{"compound": "SnIrSc", "space_group": "F4̄3m", "method": "rev-vdW-DF2", "elastic constant C44 [GPa]": 30.71, "Poisson's ratio (Hill average)": 0.367, "longitudinal speed of sound in a polycrystal [km/s]": 4.282, "transverse speed of sound in a polycrystal [km/s]": 1.964, "elastic Debye temperature [K]": 237.8}
{"compound": "Al₄FeTi₃", "space_group": "P4/mmm", "method": "PET-OMat-S (machine-learned potential)", "elastic constant C44 [GPa]": 111.4, "Poisson's ratio (Hill average)": 0.245, "longitudinal speed of sound in a polycrystal [km/s]": 7.100, "transverse speed of sound in a polycrystal [km/s]": 4.126, "elastic Debye temperature [K]": 550.9}
{"compound": "In₂B₂P₃As", "space_group": "P4̄m2", "method": "PET-OMAD-S (machine-learned potential)", "elastic constant C44 [GPa]": 20.83, "Poisson's ratio (Hill average)": 0.383, "Vickers hardness (empirical estimate) [GPa]": 3.704, "longitudinal speed of sound in a polycrystal [km/s]": 5.162, "transverse speed of sound in a polycrystal [km/s]": 2.251, "elastic Debye temperature [K]": 288.9}
{"compound": "chalcopyrite CuBSe₂", "space_group": "I4̄2d", "method": "DFT-r2SCAN", "elastic constant C44 [GPa]": 69.25, "highest zone-centre vibration of the computed cell [cm⁻¹]": 580.4, "Poisson's ratio (Hill average)": 0.266, "longitudinal speed of sound in a polycrystal [km/s]": 5.467, "transverse speed of sound in a polycrystal [km/s]": 3.088, "elastic Debye temperature [K]": 398.4}
{"compound": "CdHgZnTe3", "space_group": "P3m1", "method": "PET-MAD-S 1.6 (machine-learned potential)", "elastic constant C44 [GPa]": 14.01, "Poisson's ratio (Hill average)": 0.331, "longitudinal speed of sound in a polycrystal [km/s]": 3.113, "transverse speed of sound in a polycrystal [km/s]": 1.563, "elastic Debye temperature [K]": 162.7}
{"compound": "Cd₆S₅Se", "space_group": "P31m", "method": "Stillinger-Weber (force field)", "elastic constant C44 [GPa]": 37.09, "Poisson's ratio (Hill average)": 0.228, "longitudinal speed of sound in a polycrystal [km/s]": 4.748, "transverse speed of sound in a polycrystal [km/s]": 2.819, "elastic Debye temperature [K]": 316.6}
{"compound": "IrFe₃Sc₂", "space_group": "R3̄m", "method": "DFT-HSE06", "remark": "doubtful", "elastic constant C44 [GPa]": 92.12, "Poisson's ratio (Hill average)": 0.252, "longitudinal speed of sound in a polycrystal [km/s]": 5.492, "transverse speed of sound in a polycrystal [km/s]": 3.162, "elastic Debye temperature [K]": 416.5}
{"compound": "NiFeLa₂O₆", "space_group": "R3̄", "method": "PET-OMat-S (machine-learned potential)", "elastic constant C44 [GPa]": 64.62, "Poisson's ratio (Hill average)": 0.303, "longitudinal speed of sound in a polycrystal [km/s]": 5.924, "transverse speed of sound in a polycrystal [km/s]": 3.151, "elastic Debye temperature [K]": 456.8}
{"compound": "HfLaAs", "space_group": "P4/nmm", "method": "PET-MAD-S 1.6 (machine-learned potential)", "elastic constant C44 [GPa]": 33.90, "Poisson's ratio (Hill average)": 0.283, "longitudinal speed of sound in a polycrystal [km/s]": 3.525, "transverse speed of sound in a polycrystal [km/s]": 1.938, "elastic Debye temperature [K]": 222.1}
{"compound": "MgZn2Se3", "space_group": "P3m1", "method": "PET-OMat-S (machine-learned potential)", "elastic constant C44 [GPa]": 18.81, "Poisson's ratio (Hill average)": 0.309, "longitudinal speed of sound in a polycrystal [km/s]": 4.301, "transverse speed of sound in a polycrystal [km/s]": 2.262, "elastic Debye temperature [K]": 258.6}
{"compound": "BaCoRhGe2", "space_group": "I-4m2", "method": "SevenNet-l3i5 (machine-learned potential)", "elastic constant C44 [GPa]": 30.86, "Poisson's ratio (Hill average)": 0.299, "longitudinal speed of sound in a polycrystal [km/s]": 3.657, "transverse speed of sound in a polycrystal [km/s]": 1.959, "elastic Debye temperature [K]": 235.7}
{"compound": "PdGa2", "space_group": "I4/mcm", "method": "PET-MAD-S 1.6 (machine-learned potential)", "elastic constant C44 [GPa]": 33.89, "highest zone-centre vibration of the computed cell [cm⁻¹]": 253.3, "Poisson's ratio (Hill average)": 0.386, "longitudinal speed of sound in a polycrystal [km/s]": 4.031, "transverse speed of sound in a polycrystal [km/s]": 1.735, "elastic Debye temperature [K]": 230.9}
{"compound": "In₆AsSb₅", "space_group": "P3m1", "method": "PET-OMAD-S (machine-learned potential)", "elastic constant C44 [GPa]": 18.22, "Poisson's ratio (Hill average)": 0.293, "Vickers hardness (empirical estimate) [GPa]": 3.112, "longitudinal speed of sound in a polycrystal [km/s]": 3.529, "transverse speed of sound in a polycrystal [km/s]": 1.908, "elastic Debye temperature [K]": 196.6}
{"compound": "B₇N₄As₃", "space_group": "I4̄m2", "method": "PET-OMat-S (machine-learned potential)", "elastic constant C44 [GPa]": 161.8, "Poisson's ratio (Hill average)": 0.218, "Vickers hardness (empirical estimate) [GPa]": 22.86, "longitudinal speed of sound in a polycrystal [km/s]": 9.447, "transverse speed of sound in a polycrystal [km/s]": 5.673, "elastic Debye temperature [K]": 898.6}
{"compound": "SnZrBa₂O₆", "space_group": "P4/mmm", "method": "MACE-MPA-0 (machine-learned potential)", "elastic constant C44 [GPa]": 77.30, "Poisson's ratio (Hill average)": 0.255, "longitudinal speed of sound in a polycrystal [km/s]": 6.251, "transverse speed of sound in a polycrystal [km/s]": 3.583, "elastic Debye temperature [K]": 480.0}
{"compound": "Zn₂CaO₃", "space_group": "P6₃mc", "method": "PET-MAD-S 1.6 (machine-learned potential)", "elastic constant C44 [GPa]": 8.37, "Poisson's ratio (Hill average)": 0.422, "longitudinal speed of sound in a polycrystal [km/s]": 5.560, "transverse speed of sound in a polycrystal [km/s]": 2.043, "elastic Debye temperature [K]": 289.6}